Al8P7As in F-43m; PET-MAD-S 1.6+D3(BJ) (machine-learned potential); Vickers hardness (empirical estimate) 7.097 GPa; longitudinal speed of sound in a polycrystal 7.467 km/s; transverse speed of sound in a polycrystal 4.278 km/s; elastic Debye temperature 516.9 K
triclinic Al₃InP₂AsSb in P1, no. 1; DFT (PBEsol); Vickers hardness (empirical estimate) 5.402 GPa; longitudinal speed of sound in a polycrystal 5.463 km/s; transverse speed of sound in a polycrystal 3.024 km/s; elastic Debye temperature 347.2 K